Computed values

Within DFT-r2SCAN, a-SiO2-B2O3-Al2O3 (molar ratio 78.8:10.9:10.3) (remark: a learned potential made the glass) is found to have a zero-frequency dielectric constant of 4.16.
a-Si0.94Al0.06O0.08N1.26 was studied in DFT-r2SCAN (remark: a learned potential made the glass), where its zero-frequency dielectric constant equals 8.26.